Simulation summary

compound	system	functional	remark	solute binding energy at the most stable site relative to a substitutional site in bulk Cu, negative if bound [eV]
F-doped Σ11 (332)[1-10] symmetric tilt grain boundary in fcc Cu	one solute atom per 1.20 nm²	RPBE	the same calculation in r2SCAN missed its lab check	-0.71